Simulation summary

According to HSE06 + spin-orbit coupling, BaAuTeF (space group P4/nmm) has an intrinsic a-axis thermopower at 900 K of -167 uV/K and an undoped thermopower at 900 K with ∇T along c of -875 uV/K. At the r²SCAN + spin-orbit coupling level, conduction electrons in spinel tritin tetranitride (space group Fd-3m, #227) (remark: The undoped crystal's own electrons and holes change the coefficient by 10 μV/K or more up to 10¹⁸ per cm³ at 900 K, and the second set's often at heavier doping and lower temperature too. Those values hang on the gap, and on giving electrons and holes the same relaxation time. r2SCAN usually makes a gap too narrow. HSE06 gives these bands a gap of 1.64 eV) shows a thermoelectric power at 600 K and a carrier density of 1e+18 cm⁻³ of -314 uV/K, a thermoelectric power at 600 K and a carrier density of 1e+19 cm⁻³ of -139 uV/K and a thermoelectric power at 600 K and a carrier density of 1e+20 cm⁻³ of -42 uV/K. According to r²SCAN+rVV10, ordered Rb0.5K0.5CdP (space group P-3m1, #164) (at T = 300 K) has a median mean free path Λ of thermal energy carriers of 12 nm, a median heat-carrier speed of 1.9 km/s and a median τph (heat carriers) of 7.1 ps. At the PBEsol on HSE06 bands + spin-orbit coupling level, holes in HfZr3O8 (space group I-42m) (remark: At their thermal speed the carriers would travel less than 0.5 nm between collisions, so transport in bands, which the calculation assumes, doesn't hold) shows a m*_DOS (all valleys, 300 K) of 6.9 m_0, an effective DOS at 300 K of 45 ×10¹⁹ per cm³, a modeled Seebeck coefficient at a carrier concentration of 1 × 10¹⁸ cm⁻³ and 300 K of 720 uV/K, a calculated maximum power factor S²σ at T = 300 K of 13 μW/(cm K²), an electronic part of the relative permittivity (εel) of 4.70 and an energy of the highest-frequency phonon mode of 94 meV. At the r²SCAN + spin-orbit coupling level, ZrTi2Ni4As4 (space group Pm, #6) (remark: The undoped crystal's own electrons and holes change the coefficient by 10 μV/K or more up to 10²¹ per cm³ at 300 K, up to 10²¹ at 600 K and up to 10²¹ at 900 K, and the second set's often at heavier doping and lower temperature too. Those values, of which some even have their sign reversed, hang on the overlap, and on giving electrons and holes the same relaxation time. r2SCAN can close a real gap. HSE06 gives these bands no gap) shows an undoped Seebeck coefficient α at 300 K (scattering rate ∝ DOS) of 44 uV/K, an undoped Seebeck coefficient α at 600 K (scattering rate ∝ DOS) of 47 uV/K and an undoped Seebeck coefficient α at 900 K (scattering rate ∝ DOS) of 40 uV/K. At the r²SCAN+rVV10 level, BiI2Br (space group C2/m) shows a high-frequency edge of the phonon DOS of 165 cm-1, a highest LO phonon frequency at Γ of 165 cm-1, a centroid of the phonon DOS of 78 cm-1, a Debye temperature θD from the average phonon frequency of 149 K, a maximum phonon gap of 0 cm-1 and a zero-point vibrational energy (ZPVE) of 14.4 meV/atom. According to DFT (r2SCAN), layered hexagonal MgMoN2 has a mean on-site interatomic force constant (IFC) for Mg of 180 N/m, a mean on-site interatomic force constant (IFC) for Mo of 584 N/m and a mean on-site interatomic force constant (IFC) for N of 296 N/m. At the DFT (r2SCAN) level, NdGa2Al2 (space group I4/mmm) shows a frequency-pressure slope of the highest phonon mode of 6.1 cm-1/GPa, a −∂ln ν/∂ln V for the topmost phonon mode of 1.73, a minimum of −∂ln ωi/∂ln V over modes with ωi ≥ 50 cm-1 of 1.44 and a modulus of volume elasticity of 82 GPa. According to r²SCAN + spin-orbit coupling, hole transport in La2AuP2O (space group C2/m, #12) (remark: The undoped crystal's own electrons and holes change the coefficient by 10 μV/K or more up to 10¹⁹ per cm³ at 300 K, up to 10²⁰ at 600 K and up to 10²⁰ at 900 K, and the second set's often at heavier doping and lower temperature too. Those values, of which some even have their sign reversed, hang on the gap, and on giving electrons and holes the same relaxation time. r2SCAN usually makes a gap too narrow. HSE06 gives these bands a gap of 0.18 eV) has a peak relaxation-time-normalized power factor at 300 K of 5.8 ×10¹⁰ W/(m K² s), a peak relaxation-time-normalized power factor at 600 K of 11 ×10¹⁰ W/(m K² s) and a peak relaxation-time-normalized power factor at 900 K of 13 ×10¹⁰ W/(m K² s). According to r²SCAN+rVV10, Cs2(N3)Br (space group P4/mbm) (remark: without LO-TO splitting) has a highest-frequency Γ mode without LO–TO splitting of 2098 cm-1. According to r²SCAN+U, rosiaite-type manganese(II) antimonate (at T = 300 K) has a κL ∥ a (within one 100 nm grain) of 7.9 W/m-K, a lattice thermal conductivity κL of an individual 100 nm crystallite along the b axis of 7.9 W/m-K and a lattice thermal conductivity along the c axis within a single 100 nm grain of 4.0 W/m-K. According to DFT (r2SCAN), ScCoGe (space group Pnma, #62) has a Sc root mean square displacement (1D RMSD) at 298 K of 0.075 Å, a Co root mean square displacement (1D RMSD) at 298 K of 0.071 Å and a Ge root mean square displacement (1D RMSD) at 298 K of 0.069 Å. According to HSE06 + spin-orbit coupling, conduction electrons in Rb2U3O8(TeO3)2 (space group P-1, #2) (remark: The electrons are so heavy that they may hop rather than move in bands, which the calculation assumes) has a thermoelectric power at 900 K and a carrier density of 1e+18 cm⁻³ of -804 uV/K, a thermoelectric power at 900 K and a carrier density of 1e+19 cm⁻³ of -606 uV/K, a thermoelectric power at 900 K and a carrier density of 1e+20 cm⁻³ of -407 uV/K and a thermoelectric power at 900 K and a carrier density of 1e+21 cm⁻³ of -207 uV/K. According to DFT (r2SCAN), MgZn2S3 (space group Cmc21, #36) has a Fröhlich coupling constant α for electrons of 0.669, an electron polaron stabilization energy of 31 meV, a polaronic electron mass of 0.26 m_0, a hole Fröhlich coupling constant of 1.52, a polaron binding energy for holes of 70 meV and a hole effective mass including the polaron correction of 1.8 m_0. According to r²SCAN+U, ZnMnIrO6 (space group P-31c) (at 600 K) has a size of cubic forces relative to harmonic forces in per cent for classical thermal motion of 19, a percentage share of four-phonon interactions in the scattering of heat-conducting phonons of 13 and a percentage contribution of tunneling to thermal conductivity of 10. According to hybrid DFT (HSE06), TlTmSe2 (space group R-3m, #166) has an intrinsic a-axis thermopower at 900 K of 183 uV/K and an undoped thermopower at 900 K with ∇T along c of 516 uV/K. At the HSE06 + spin-orbit coupling level, hole transport in TlAs2O6 (space group P-31m, #162) shows a thermoelectric power at 900 K and a carrier density of 1e+18 cm⁻³ of 779 uV/K, a thermoelectric power at 900 K and a carrier density of 1e+19 cm⁻³ of 581 uV/K, a thermoelectric power at 900 K and a carrier density of 1e+20 cm⁻³ of 382 uV/K and a thermoelectric power at 900 K and a carrier density of 1e+21 cm⁻³ of 181 uV/K. At the r²SCAN + spin-orbit coupling level, hole transport in NaPF6 (sodium hexafluorophosphate) (space group Fm-3m, #225) (remark: The holes are so heavy that they may hop rather than move in bands, which the calculation assumes) shows a thermoelectric power at 900 K and a carrier density of 1e+18 cm⁻³ of 919 uV/K, a thermoelectric power at 900 K and a carrier density of 1e+19 cm⁻³ of 721 uV/K, a thermoelectric power at 900 K and a carrier density of 1e+20 cm⁻³ of 522 uV/K and a thermoelectric power at 900 K and a carrier density of 1e+21 cm⁻³ of 323 uV/K. At the DFT (r2SCAN) level, SrSiN2 (space group P21/c, #14) (at T = 600 K) shows an upper cut-off frequency enclosing 50% of the integrated spectral thermal conductivity κ(ω) for 100 nm grains of 151 cm-1 and an upper cut-off frequency enclosing 90% of the integrated spectral thermal conductivity κ(ω) for 100 nm grains of 719 cm-1. At the DFT (r2SCAN) level, Sr3MoO6 (space group R-3) shows a high-frequency edge of the phonon DOS of 755 cm-1, a centroid of the phonon DOS of 308 cm-1, a Debye temperature θD from the average phonon frequency of 590 K, a maximum phonon gap of 53 cm-1, a zero-point vibrational energy (ZPVE) of 57.2 meV/atom and a specific isochoric heat capacity cv at T = 298 K of 0.445 J g⁻¹ K⁻¹. At the r²SCAN+U level, Ca2NiTeO6 (space group P21/c, #14) (at T = 300 K) shows a κL ∥ a (within one 100 nm grain) of 4.1 W/m-K, a lattice thermal conductivity κL of an individual 100 nm crystallite along the b axis of 3.9 W/m-K and a lattice thermal conductivity along the c axis within a single 100 nm grain of 4.2 W/m-K. At the DFT (r2SCAN) level, Heusler Pd2ZrSn shows a frequency-pressure slope of the highest phonon mode of 2.3 cm-1/GPa, a −∂ln ν/∂ln V for the topmost phonon mode of 2.20, a minimum of −∂ln ωi/∂ln V over modes with ωi ≥ 50 cm-1 of 2.2 and a modulus of volume elasticity of 156 GPa. According to DFT (r2SCAN), NaTmS2 (space group R-3m, #166) (at T = 600 K) has a median mean free path Λ of thermal energy carriers of 9.2 nm, a median heat-carrier speed of 2.3 km/s and a median τph (heat carriers) of 4.2 ps. According to DFT (r2SCAN), SrIn2SnO6 (space group R-3, #148) has a high-frequency edge of the phonon DOS of 595 cm-1, a highest LO phonon frequency at Γ of 595 cm-1, a centroid of the phonon DOS of 323 cm-1, a Debye temperature θD from the average phonon frequency of 620 K, a maximum phonon gap of 22 cm-1 and a zero-point vibrational energy (ZPVE) of 60.1 meV/atom. According to DFT (r2SCAN), Sc4SiSe3 (space group I4/mmm) has a mean on-site interatomic force constant (IFC) for Sc of 99 N/m, a mean on-site interatomic force constant (IFC) for Si of 157 N/m and a mean on-site interatomic force constant (IFC) for Se of 124 N/m. According to DFT (r2SCAN), ZnS (zinc(II) sulfide) (space group P3m1, #156) has a high-frequency edge of the phonon DOS of 343 cm-1, a centroid of the phonon DOS of 213 cm-1, a Debye temperature θD from the average phonon frequency of 409 K, a maximum phonon gap of 65 cm-1, a zero-point vibrational energy (ZPVE) of 39.6 meV/atom and a specific isochoric heat capacity cv at T = 298 K of 0.462 J g⁻¹ K⁻¹. In the lab, ZnS (zincblende, F-43m) shows a Debye temperature of 339 K (calorimetric, low-temperature limit). At the DFT (r2SCAN) level, BaGeTeO6 (space group P312) (at 600 K) shows a κL along a of 4.9 W/m-K, a κL,b of 4.9 W/m-K and a c-axis phonon thermal conductivity kph of 2.3 W/m-K. At the r²SCAN+U level, MnSnF4 (space group P-1, #2) shows an E_hull of 18 meV/atom, a crystallographic density Dx of 4.73 g/cc and a ΔEf with SOC of -2.662 eV atom⁻¹. At the DFT (r2SCAN) level, C4H6AgN3 (space group I-42d, #122) shows a refractive index for light polarized perpendicular to the c axis of 1.762 and a refractive index for light polarized along the c axis of 1.712. According to r²SCAN + spin-orbit coupling, PtSi3P2 (space group P1, #1) (remark: The undoped crystal's own electrons and holes change the coefficient by 10 μV/K or more up to 10¹⁹ per cm³ at 900 K, and the second set's often at heavier doping and lower temperature too. Those values hang on the gap, and on giving electrons and holes the same relaxation time. r2SCAN usually makes a gap too narrow. HSE06 gives these bands a gap of 1.00 eV) has a σ/τ in the direction of maximum conductivity at zero doping and T = 600 K of 0.0086 ×10¹⁸ per Ω m s, a σ/τ in the direction of maximum conductivity at zero doping and T = 900 K of 0.16 ×10¹⁸ per Ω m s, an undoped σ/τ along the second-best conducting axis at 600 K of 0.0072 ×10¹⁸ per Ω m s, an undoped σ/τ along the second-best conducting axis at 900 K of 0.12 ×10¹⁸ per Ω m s, a smallest principal value of intrinsic σ/τ at 600 K of 0.0020 ×10¹⁸ per Ω m s and a smallest principal value of intrinsic σ/τ at 900 K of 0.050 ×10¹⁸ per Ω m s. According to hybrid DFT (HSE06), baddeleyite-type titanium(IV) oxide has an electronic part of the relative permittivity (εel) of 6.08, a RI of 2.47, an optical birefringence of 0.107, a sub-bandgap reflectance of 0.179 and an electronic polarizability αe of 4.36 Å³ per formula unit. Experiment gives TiO2 (phase not stated) a refractive index of 2.71 (average index) and a size of the birefringence of 0.287 (single crystal). Experiment gives TiO2 (rutile, P42/mnm) an electronic permittivity of 7.37 (weighted mean over directions). At the r²SCAN+U level, SrFe2O4 (space group P21/m, #11) shows a Sr phonon band center of 148 cm-1, a Fe phonon band center of 248 cm-1 and an O phonon band center of 407 cm-1.